With r2SCAN+rVV10, we obtain for (cyclopentadienyl)trimethoxohafnium adsorbed on a full inhibitor layer of (dimethylamino)trimethylsilane (bound by SiMe3(NMe2) → SiC5H14N* + ½ H2; 1.9 per nm²), less one molecule per cell, on Ru (0001), bare (1.57 nm² supercell) a minimum O(molecule)–Ru(surface) distance of 2.14 Å, a minimum Hf(molecule)–Ru(surface) distance of 2.58 Å, a precursor Hf height above the top non-hydrogen atom of the undisturbed layer of -2.2 Å and a Q<sub>Bader</sub>(adsorbate) of -0.33 e.